Simulation summary

According to r2SCAN, an arsenic-on-silicon substitution in IrTaSi in F$\bar{4}$3m, No. 216 (1 in 16) (remark: doubtful: the moment doesn't fit the electron count, so bands are partly filled on this k-mesh) has a net spin moment of the cell of 0.778 μB and a largest spin moment on one atom of 0.039 μB.